Simulation summary

[r²SCAN] ZnZrF6 [Fm-3m, no. 225]: magnetic moment per atom = 0.00 μB/atom
[r²SCAN] Re3Ni [P63/mmc]: magnetic moment per atom = 0.00 μB/atom
[r²SCAN+rVV10] AsTe [Fm-3m]: magnetic moment per atom = 0.00 μB/atom
[r²SCAN+rVV10] K4CdP2 [R-3m, no. 166]: magnetic moment per atom = 0.00 μB/atom
[r²SCAN] Na2Zn(CO3)2 [R-3, no. 148]: magnetic moment per atom = 0.00 μB/atom
[r²SCAN] antiperovskite La3AlN [Pm-3m]: magnetic moment per atom = 0.00 μB/atom
[r²SCAN+rVV10] RbLuSe2 [R-3m, no. 166]: magnetic moment per atom = 0.00 μB/atom
[r²SCAN] Li3LaBi2 [P-3m1, no. 164]: magnetic moment per atom = 0.00 μB/atom
[r²SCAN+rVV10] half-Heusler ZrRhSb: magnetic moment per atom = 0.00 μB/atom
[r²SCAN+rVV10] NaSbSe2 [C2/c, no. 15]: magnetic moment per atom = 0.00 μB/atom
[r²SCAN] scheelite-type BaMoO4 [I4_1/a, no. 88]: magnetic moment per atom = 0.00 μB/atom
[r²SCAN] CsScO2 [Fd-3m, no. 227]: magnetic moment per atom = 0.00 μB/atom
[r²SCAN] Cs3GaF6 [Fm-3m, no. 225]: magnetic moment per atom = 0.00 μB/atom
[r²SCAN] NaCuTe [P4/nmm, no. 129]: magnetic moment per atom = 0.00 μB/atom
[PBE0] Cs3AlF6 [Fm-3m, no. 225]: magnetic moment per atom = 0.00 μB/atom
[HSE06] K2SeO3 [P-3]: magnetic moment per atom = 0.00 μB/atom
[r²SCAN] Th2CN [R-3m, no. 166]: magnetic moment per atom = 0.00 μB/atom
[r²SCAN] L12 TiAl3: magnetic moment per atom = 0.00 μB/atom
[HSE06+D3] ThRhSb [F-43m]: magnetic moment per atom = 0.00 μB/atom
[r²SCAN+rVV10] K4ZnAs2 [R-3m]: magnetic moment per atom = 0.00 μB/atom
[r²SCAN+rVV10] KLuSe2 [R-3m, no. 166]: magnetic moment per atom = 0.00 μB/atom
[r²SCAN] Ta4NiSi [P4/mcc]: magnetic moment per atom = 0.00 μB/atom
[r²SCAN] TaBeB [P-6m2]: magnetic moment per atom = 0.00 μB/atom
[PBEsol] NaLiS [P4/nmm]: magnetic moment per atom = 0.00 μB/atom
[r²SCAN] YCuSe2 [P3m1, no. 156]: magnetic moment per atom = 0.00 μB/atom
[r²SCAN] CaSnF6 [Fm-3m, no. 225]: magnetic moment per atom = 0.00 μB/atom
[r²SCAN] L10 CoNi [P4/mmm]: magnetic moment per atom = 1.29 μB/atom; vs observed: Co0.5Ni0.5 (alloy, Fm-3m): saturation moment per atom = 1.14 μB
[r²SCAN+rVV10] Ba2BiCl [R-3m, no. 166]: magnetic moment per atom = 0.00 μB/atom
[r²SCAN] HfBeSi [P6_3/mmc, no. 194]: magnetic moment per atom = 0.00 μB/atom
[HSE06] NaInO2 [R-3m, no. 166]: magnetic moment per atom = 0.00 μB/atom
[r²SCAN+rVV10] Li2TiF6 [P4_2/mnm, no. 136]: magnetic moment per atom = 0.00 μB/atom
[r²SCAN] KSc2F7 [Cmmm, no. 65]: magnetic moment per atom = 0.00 μB/atom